According to PBE0-D4//rev-vdW-DF2, solid Mo(C11H19N2)2(NtBu)2 (C11H19N2 has SMILES CC(C)(C)c1cc(C(C)(C)C)[n-]n1) (molecular crystal, space group P21/c, 4 formula units per primitive cell) (remark: the same calculation in rev-vdW-DF2 missed its lab check on differences between like compounds) has a ΔE_sub (static, no vibrations) of 124.8 kJ mol⁻¹, a heat of sublimation at 298 K (approximated as static energy − 2RT) of 119.8 kJ mol⁻¹ and a ΔE_disp (D4 part of the static sublimation energy) of 154.6 kJ mol⁻¹.
At the B2GP-PLYP-D3(BJ)//ωB97X-D3(BJ) level, gaseous IrBr2 (name: iridium dibromide) (remark: not checked against measurements; a ground state's spin is unsure) shows an adiabatic IP of 9.51 eV.
At the r2SCAN+rVV10 level, Ir6 adsorbed on single-layer 1T-PtSe2 (remark: this method missed its lab check; reactions weren't searched for, so a lower one may exist) shows an energy difference E(surface bonds broken) − E(lowest intact form) of -1.73 eV.
According to HSE06 on r2SCAN geometries, an O atom (bonded to 2 In, 1 Ga and 1 Zn; 3.20 Å from the defect) at an O vacancy (charge 0; the missing O was bonded to 2 In and 1 Ga; nearest metals Ga at 1.6 Å, In at 1.8 Å, In at 2.4 Å, Ga at 3.4 Å and In at 3.6 Å) in low-density a-InGaZnO4 (ρ = 4.75 g/cm³) (remark: such values missed their lab check; a learned potential made the glass) has a ¹⁷O quadrupole coupling constant (C_Q) of -3.12 MHz.
According to transition-state theory on rev-vdW-DF2//r2SCAN+rVV10, the reaction H* + H* → H2(g) (recombinative desorption) at neighbouring atoms of two dimers in one row (Si-H and Si-H) on Si(001)-2x1:H containing one Ge atom in the subsurface position right below the reaction site (2.36 nm² cell) (remark: r2SCAN+rVV10 missed its lab check on barriers) has a log10(k/s⁻¹) at 400 °C of -1.1, a log10(k/s⁻¹) at 600 °C of 2.4, a log10(k/s⁻¹) at 800 °C of 4.6 and a log10(k/s⁻¹) at 1000 °C of 6.2.
According to LAK, CsCl-type CaPd (Pm-3m) (r2SCAN structure) has a product of bulk resistivity and electron mean free path, ρ₀λ, for constant mean free path of 16.4 ×10⁻¹⁶ Ω m².
According to LDA, a rutile-type TiO2–SnO2 superlattice with (100) interfaces (1 and 1 cation planes in turn, stress-free, space group Cmm2, the ideal rutile cell's axes, single domain at 0 K and fixed strain) (remark: the same calculation in r2SCAN+rVV10 missed its lab check; the cell is polar, so this may be a frozen ferroelectric's response; undoped rutile TiO2 comes out much too soft) has a dielectric constant κ normal to the layers, averaged over the field range ±1 MV/cm of 22.1, an induced polarization perpendicular to the layers at E = 1 MV/cm of 1.87 μC/cm² and an energy storage density (ESD) for a cross-plane field of 1 MV/cm of 0.93 J/cm³.
According to rev-vdW-DF2, Mo(HF)(NH)F2 bound to the (001) face of β-Mo2N terminated by both molybdenum and nitrogen (remark: some starts fell apart, so it may be short-lived) has a Mo–N bond distance in the adsorbate of 2.00 angstrom and a N–H bond distance in the adsorbate of 1.03 angstrom.
At the r2SCAN level, As substituting for Si at the Σ5 (001) twist grain boundary in diamond-cubic Si (charge 0, one solute atom per 1.48 nm²) (remark: not checked against measurements; a carrier is delocalized, so it depends on the cell's size) shows a segregation energy at the most stable site, relative to a substitutional site in bulk Si (negative = favorable segregation) of -0.28 eV.
At the r2SCAN level, substitutional Zr on the Ti site in amorphous TiN (mean over sites) (remark: not checked against measurements; a learned potential made the glass; sites were chosen for an easy hop of the host's atom) shows an E_bind to an adjacent Ti vacancy (> 0 for attraction) of 0.13 eV, a migration barrier into a neighboring Ti vacancy of 1.51 eV and a vacancy-hop activation energy relative to Ti self-diffusion (migration barrier difference minus binding energy) of 0.01 eV.
At the HSE06 level, cementite-type Pd3Si (r2SCAN structure, axes c < a < b) shows a mean Fermi velocity vF of 5.89 ×10⁵ m/s.
At the r2SCAN on PBEsol geometries level, randomly placed interstitial O atoms in Al3Zr (I4/mmm) (D023 structure, 5.8 per 100 lattice sites) shows a density of states at the Fermi level of 0.29 states/(eV atom).
According to rev-vdW-DF2 with HSE06 band edges, Ag on Al's site in wurtzite AlN (P63mc) (with the pure elements as reservoirs) (remark: not converged with the cell's size; not checked against measurements) has a defect formation energy E^f for a mid-gap Fermi level of 7.06 eV and a ground-state defect charge for EF − EV = Eg/2 of -2 e.
According to HISS + transition-state theory with r2SCAN prefactors, H_i defect in amorphous In-Ga-Zn oxide, cation ratio In:Ga:Zn = 2:1:1 (171-atom sample no. 2) (remark: a learned potential made the glass; the activation energy is too high, to judge by measurements) has a diffusion activation energy of the defect (charge state +1, 100–400 °C) of 1.15 eV and a log10 of the diffusion pre-exponential factor D0 in cm²/s, charge state +1, 100 to 400 °C of -1.9.
At the B2GP-PLYP-D3(BJ)//ωB97X-D3(BJ) level, gaseous Zn(NiPr2)⁺ (triplet, cation of: (diisopropylamido)zinc) (remark: the singlet is spin-contaminated, so the true gap may differ much; a ground state's spin is unsure; the ion is at best metastable) shows a ΔE(triplet → singlet) excluding zero-point energy of 0.20 eV.
According to PBEsol, wurtzite Ga0.75Sc0.25N with Gd on 16.7% of the cation sites (stress-free, one quasi-random Ga28Sc12Gd8N48 cell) (remark: not checked against measurements) has a thickness-extensional coupling factor squared, k_t² of 14.7 %.
According to r2SCAN, interstitial N (N_i) in 4H-silicon carbide (4H polytype, charge +1, on the C site with 4 Si at 1.88 to 1.90 Å) has a C Bader charge averaged over 2 atoms located 3.0 Å from the center of the defect of -2.73 e, a Si Bader charge averaged over 2 atoms located 3.0 Å from the center of the defect of 2.73 e, a C Bader charge averaged over 3 atoms located 3.1 Å from the center of the defect of -2.71 e and a C Bader charge averaged over 2 atoms located 3.7 Å from the center of the defect of -2.71 e.
At the r2SCAN+rVV10 on rev-vdW-DF2 geometries level, an ordered monolayer of the sulfonic acid C8H18O3S (R-SO3H → RSO3* + ½ H2, R = octyl) on Co(0001) (clean surface) (4.76 molecules per nm², 1 per cell) (remark: this kind of calculation missed its lab check; such changes were mostly too negative) shows a work function change upon coating of -0.80 eV.
At the optB88-vdW on rev-vdW-DF2 geometries level, an ordered monolayer of the thiol C11H24S (R-SH → RS* + ½ H2, R = undecyl) on Ru(0001) (clean surface) (3.97 molecules per nm², 1 per cell) (remark: not checked against measurements) shows a reaction energy per molecule relative to the uncoated surface and gas-phase molecules (negative = favorable) of -3.27 eV.
At the r2SCAN level, an O atom (bonded to 3 In and 1 Zn; 3.40 Å from the defect) at interstitial H (charge +1; as a hydroxyl; nearest metals In at 2.6 Å, In at 2.7 Å, In at 2.8 Å, Ga at 2.8 Å and In at 2.9 Å) in amorphous phase of In-Ga-Zn-O with 3:1:2 cation stoichiometry (remark: such values missed their lab check; a learned potential made the glass) shows a ¹⁷O quadrupole coupling constant (C_Q) of 1.90 MHz and a ηQ of 0.86.
According to r2SCAN+rVV10, MoO2Cl2 adsorbed on a full inhibitor layer of pivalic acid (bound by tBuCOOH → C5H9O2* + ½ H2; 3.9 per nm²) on clean (100)-oriented TiN surface (1.78 nm² cell) (remark: not checked against measurements; the adsorbed precursor is ionized, so this holds only at about one per cell; the reference layer relaxed to a lower form) has a molecular ΔE_ads (negative for binding) of -0.66 eV.
At the r2SCAN level, a pair made of substitutional F on the O site and interstitial F (F_O–F_i) in alpha-quartz silica (charge 0, C1 symmetry, atom: the defect's F with the shorter distance to its nearest Si, with 1 Si as neighbours) shows a highest single-atom vibrational wavenumber with all other atoms frozen of 748 cm^-1, a single-atom vibrational frequency along the axis of intermediate stiffness with all other atoms frozen of 283 cm^-1 and a ν̃_E (softest axis, all other atoms fixed) of 248 cm^-1.
According to rev-vdW-DF2, the reaction OH* → H* + O* on Ni(111) (remark: not checked against measurements) has a reaction energy relative to isolated adsorbed species, without coadsorbate interactions of -0.22 eV.
At the PBEsol + a Boltzmann size-effect model level, gamma-titanium aluminide (P4/mmm, no. 123) (averaged over orientations, single crystal with fully diffuse surfaces) (remark: not checked against measurements; its bulk resistivity comes from a calculation that missed its lab check) shows a ρ(295 K) of a square wire, w = h = 5 nm of 38.3 uOhm cm, a ρ(295 K) of a square wire, w = h = 10 nm of 28.9 uOhm cm, a ρ(295 K) of a square wire, w = h = 20 nm of 24.2 uOhm cm and a ρ(295 K) of a square wire, w = h = 50 nm of 21.5 uOhm cm.